SrTeSe2 (P4mm, no. 99) was studied in LDA, where its mean atomic volume equals 27.2 Å3/atom.